1. Ru(0001) surface with a 1/4 ML p(2×2) oxygen adlayer in hcp hollow sites, Hf atom (bonded to 4 O, and to O and Ru of the surface) of intact adsorbed Hf(OMe)4, adsorbate coverage of 0.99 per nm²: r²SCAN ΔSCF on r²SCAN+rVV10 geometries (remark: its lab check passed, but had no case like this; its calibration, in a metal, may not carry over; less sure for a transition metal in a compound) Fermi-referenced Hf 4f7/2 XPS binding energy calibrated to a single measured peak 15.50 eV
2. IGZO in P2/m, #10, P substituting for O (PO), cation-ordered structure, O site coordinated by 3 In + 1 Zn (mean distance 2.12 Å), total magnetic moment 1 μB for q = +6 and 0 μB for q = +5: HSE06 + one-dimensional multiphonon theory (remark: it has rearranged away from the named sites; one charge is never the lowest (negative U); an unsure charge correction; from an extrapolated curve; other routes probably dominate; such values missed their lab check badly, and real capture can be far faster) electron capture cross section by direct multiphonon emission at 300 K for the defect in charge state +6 2.3e-21 cm², electron capture cross section by direct multiphonon emission at 150 K for the defect in charge state +6 1.5e-22 cm², electron capture cross section by direct multiphonon emission at 450 K for the defect in charge state +6 4.1e-20 cm², direct multiphonon electron capture coefficient at 300 K for the defect in charge state +6 5.4e-14 cm³/s, apparent activation energy for thermally activated electron capture, from σn(T) near 300 K, capture at charge +6 0.16 eV
3. splitting of chemisorbed SiClI2 into adsorbed SiI2 and a chlorine adatom on Si-terminated Mo3Si(110): RPBE//rev-vdW-DF2 forward barrier Ea,fwd, referenced to the adsorbed reactant 0.62 eV
4. gas-phase dissociative ionization e⁻ + MoCp2H2 → MoCp2H⁺ + H + 2 e⁻: B2GP-PLYP-D3(BJ)//ωB97X-D3(BJ) (remark: not checked against measurements) thermodynamic threshold (T = 0 K) 8.97 eV
5. NH3 + O → NH2 + OH reaction with all species adsorbed on Co/Si-terminated CoSi(100): harmonic transition-state theory on RPBE//rev-vdW-DF2 log₁₀(k_−1/s⁻¹), reverse step, per site with θ = 1 for each reacting adsorbate, T = 300 °C 5.6
6. TiClBr⁻(g) → TiBr(g) + Cl⁻(g): ωB97M-V//ωB97X-D3(BJ) (remark: not checked against measurements; a ground state's spin is unsure; the ion may have a lower form) dissociation energy D_0 2.75 eV
7. HF* on Co(0001): rev-vdW-DF2 ΔZPE of adsorption 0.01 eV, net atoms-in-molecules (AIM) charge of the adsorbate -0.09 e, ΔΦ upon adsorption (1 adsorbate per 0.85 nm²) 0.73 eV, maximum harmonic vibrational wavenumber of the adsorbate 3525 cm^-1
8. gas-phase reaction [Be(OH)2]2 → 2 Be(OH)2: ωB97M-V//PBE0-D3(BJ) (remark: not checked against measurements) dissociation enthalpy (T = 298 K) 211.4 kJ mol⁻¹, reaction free energy at 298 K and 1 bar 159 kJ mol⁻¹, reaction free energy at 500 K and 1 bar 122 kJ mol⁻¹, reaction free energy at 700 K and 1 bar 85 kJ mol⁻¹
9. an isolated pair of neutral Cr and Ru atoms, lowest electronic state found: scalar-relativistic r²SCAN energy of the next electron configuration found above the lowest at 2 Å separation 0.02 eV
10. gas-phase abstraction Al(CH3CH(CH3)O)(CH3)2 + OH → Al(CH3CH(CH3)O)(CH2)(CH3) + H2O: ωB97M-V//ωB97X-D3(BJ) Eckart tunnelling correction κ for the highest-energy TS at 100 °C 1, Eckart tunnelling correction κ for the highest-energy TS at 200 °C 1, Eckart tunnelling correction κ for the highest-energy TS at 300 °C 1, Eckart tunnelling correction κ for the highest-energy TS at 400 °C 1
11. Ga2O3 with an amorphous structure, Ga atom (bonded to 5 O; 2.97 Å from the defect) at an O vacancy (charge 0; the missing O was bonded to 3 Ga; nearest metals Ga at 1.4 Å, Ga at 1.6 Å, Ga at 2.1 Å, Ga at 3.0 Å and Ga at 3.4 Å): r2SCAN (remark: not checked against measurements; a learned potential made the glass; with the core hole its sign may differ) initial-state Ga 1s core-level binding energy shift relative to the Ga average in the defect-free film 0.07 eV, initial-state gallium 1s core-electron binding energy minus that of the same atom without the defect 0.09 eV
12. isolated Sn atom on defective free-standing ML 1T-ZrS2 (one V_S, upper S sublayer), binding site reached from above the sheet: r²SCAN+rVV10 atoms-in-molecules (AIM) charge on Sn 0.44 e, shortest Sn-S distance 2.65 Å, shortest Sn-Zr distance 3.35 Å
13. gaseous SiMe3(NHMe)⁺, doublet, cation of: trimethyl(methylamino)silane: ωB97X-D3(BJ) highest Hirshfeld spin population among the methyl ligands 0.03, Hirshfeld spin population on the methylamido ligand 0.90
14. tetragonal hafnia, Ar interstitial (Ar_i): r2SCAN (remark: this charge state isn't settled) shortest Ar–O bond length, q = +2 2.34 Å, shortest Ar–O bond length, q = 0 2.44 Å, shortest Ar–O bond length, q = -1 2.44 Å
15. gas-phase dissociative electron attachment e⁻ + Mn(EtCp)2 → Mn(EtCp) + EtCp⁻: B2GP-PLYP-D3(BJ)//ωB97X-D3(BJ) (remark: not checked against measurements; a ground state's spin is unsure) thermodynamic threshold (T = 0 K) 1.16 eV
16. Br-covered Si(001)-2×1, neutral C atom on Si's site, 2.36 nm² cell: r²SCAN+rVV10 (remark: this method missed its lab check) segregation energy from the ninth to the top atomic layer, negative if favourable 0.62 eV, E_seg, 9th → 2nd layer (negative if favorable) -0.47 eV, third-layer segregation energy between the dimer rows, referenced to the ninth layer, negative if favourable 0.44 eV, E_seg(9→3), site below a dimer row, negative = favourable -0.43 eV, energy of the atom in the fourth layer between the dimer rows relative to the ninth layer 0.28 eV, energy of the atom in the fourth layer under a dimer row relative to the ninth layer -0.41 eV